Simulation summary

formula  symmetry  system  theory  remark  result
LaFe3(BO3)4 (lanthanum ferroborate)  R32  (10-11)-oriented surface, on: cation, u: Fe 0  r2SCAN+U with 0 eV on Fe  -  adsorption energy of H2O on a metal or metalloid ion -1.17 eV; adsorption energy of NH3 on a metal or metalloid ion -1.43 eV; adsorption energy of H2O on a metal or metalloid ion less that of NH3 0.26 eV
Er2CoGe6  Amm2  -  r2SCAN+rVV10  4f moments left out  magnetic moment 0.0 μB/atom
Bi7RuSb24S48  Cm  -  r2SCAN+rVV10  -  magnetic moment 0.0 μB/atom
Ag2CdGeTe2Se2  C2  (100) surface  the study of adsorption in HSE06+D4 (starting from r2SCAN+rVV10's structures)  -  adsorption energy of H by HSE06+D4 1.13 eV
Ba4ZrAs4  P-43n  -  the study of doping limits (r2SCAN+rVV10, against HSE06's band edges)  -  n-type doping limit below the conduction-band bottom -0.04 eV; p-type doping limit above the valence-band top 0.07 eV
ordered AgGaTe0.5S1.5  C2  -  r2SCAN  -  density 5.10 g/cm³; energy above competing phases 25 meV/atom; cohesive energy 3.34 eV/atom
Pd4GaGe3  Cm  -  r2SCAN  -  shear modulus 26 GPa; Young's modulus 72 GPa
NbSiO4  Pmmn  -  HSE06  -  calculated band gap 1.9 eV
CuNbS2  P63/mmc  -  r2SCAN  -  magnetic moment 0.0 μB/atom
CuAlP2S6  R3  -  r2SCAN  -  calculated band gap 2.5 eV
Lu2Ru2O7  Fd-3m  -  r2SCAN  the magnetic order is undecided  largest atomic moment 1.18 μB; magnetisation 0.00 T
Ca3Au3In  Pnma  (201)-oriented surface  PBEsol  -  work function 3.2 eV
NbPSe  Immm  -  PBEsol  -  bulk modulus 143 GPa
Zr3Tc2In  P4/mmm  -  r2SCAN+rVV10  -  magnetic moment 0.0 μB/atom
In4GeSe4  Pa-3  -  r2SCAN+rVV10  -  binding energy of a hydrogen-like donor 9.3 meV; orbital radius of a hydrogen-like donor 57.6 Å; static permittivity that screens a point charge 13.4
TiNb3O6  R-3  (21-31)-oriented surface  r2SCAN  -  surface energy 1.1 J/m2